Simulation summary

LAK on r²SCAN geometries gives a Zn atom (bonded to 3 O and 1 H; to 4 O without the defect; 1.94 Å from the defect) at an O vacancy holding one H (charge +1; as H on metal; the missing O was bonded to 2 Ga and 2 Zn; nearest metals Ga at 1.9 Å, Zn at 2.1 Å, Zn at 2.5 Å, Ga at 3.0 Å and Zn at 3.1 Å) in a-In–Ga–Zn–O with cation ratio In:Ga:Zn = 1:3:6 (remark: such values missed their lab check; a learned potential made the glass) a nuclear quadrupole coupling constant C_Q of ⁶⁷Zn of 35.8 MHz. DFT (r2SCAN) gives a Zn atom (with a share of the trapped electrons; neighbours O at 2.01, 2.02 and 2.04 Å; nearest metal In at 2.65 Å; 1.52 Å from the defect) at an O vacancy (charge 0; the missing O was bonded to 2 In, 1 Ga and 1 Zn; nearest metals Zn at 1.5 Å, In at 1.9 Å, Ga at 2.1 Å, In at 3.0 Å and Ga at 3.6 Å) in a-InGaZnO4 model prepared by cooling at 3 K/ps (remark: such values missed their lab check; a learned potential made the glass; includes a lasting rearrangement of the glass) a nuclear quadrupole coupling constant C_Q of ⁶⁷Zn of 20.9 MHz and an asymmetry parameter of the nuclear quadrupole interaction of 0.34. HSE06 on r²SCAN geometries predicts that a Zn atom (neighbours O at 1.87, 2.06 and 2.09 Å; H at 1.61 Å; nearest metal Zn at 2.70 Å; 1.61 Å from the defect) at interstitial H (charge -1; as H on metal; nearest metals Zn at 1.6 Å, Zn at 1.9 Å, Zn at 2.1 Å, Zn at 2.3 Å and Zn at 3.0 Å) in a-In–Ga–Zn–O with cation ratio In:Ga:Zn = 2:1:3 (remark: such values missed their lab check; a learned potential made the glass; usually not the lowest form at this charge; the sign means little, as η is near 1) has a nuclear quadrupole coupling constant C_Q of ⁶⁷Zn of 39.2 MHz and an asymmetry parameter of the nuclear quadrupole interaction of 0.93. HSE06 on r²SCAN geometries predicts that a Zn atom (bonded to 4 O; 3.13 Å from the defect) at interstitial H (charge -1; as H on metal; nearest metals Ga at 1.6 Å, Ga at 2.2 Å, Ga at 3.0 Å, Zn at 3.1 Å and Zn at 3.3 Å) in amorphous ternary oxide containing gallium and zinc in a mole ratio of 1 to 1 (remark: such values missed their lab check; a learned potential made the glass; usually not the lowest form at this charge) has a nuclear quadrupole coupling constant C_Q of ⁶⁷Zn of -12.7 MHz. DFT (r2SCAN) gives a Zn atom (bonded to 4 O at 1.93 to 2.10 Å) in amorphous ternary oxide containing indium and zinc in a mole ratio of 1 to 3 (no defects, quench #4) (remark: such values missed their lab check; a learned potential made the glass) a nuclear quadrupole coupling constant C_Q of ⁶⁷Zn of -21.1 MHz and an asymmetry parameter of the nuclear quadrupole interaction of 0.71. LAK on r²SCAN geometries gives a Zn atom (bonded to 4 O; 3.92 Å from the defect) at an O vacancy (charge 0; the missing O was bonded to 2 In and 2 Zn; nearest metals Zn at 1.7 Å, In at 1.8 Å, In at 2.5 Å, Zn at 2.6 Å and Zn at 3.5 Å) in a-In–Ga–Zn–O with cation ratio In:Ga:Zn = 1:1:2 (remark: such values missed their lab check; a learned potential made the glass) a nuclear quadrupole coupling constant C_Q of ⁶⁷Zn of 20.5 MHz. DFT (r2SCAN) predicts that a Zn atom (bonded to 4 O; 3.49 Å from the defect) at an O vacancy (charge +2; the missing O was bonded to 2 Ga and 1 Zn; nearest metals Zn at 2.6 Å, Ga at 3.0 Å, Zn at 3.1 Å, Ga at 3.1 Å and In at 3.1 Å) in amorphous In-Ga-Zn oxide (In:Ga:Zn = 1:1:4) (remark: such values missed their lab check; a learned potential made the glass; includes a lasting rearrangement of the glass) has a nuclear quadrupole coupling constant C_Q of ⁶⁷Zn of 25.6 MHz and an asymmetry parameter of the nuclear quadrupole interaction of 0.38. DFT (r2SCAN) predicts that a Zn atom (bonded to 4 O at 1.91 to 2.02 Å) in a-In–Ga–Zn–O with cation ratio In:Ga:Zn = 5:1:6 (no defects, quench #2) (remark: such values missed their lab check; a learned potential made the glass) has a nuclear quadrupole coupling constant C_Q of ⁶⁷Zn of 23.1 MHz and an asymmetry parameter of the nuclear quadrupole interaction of 0.52.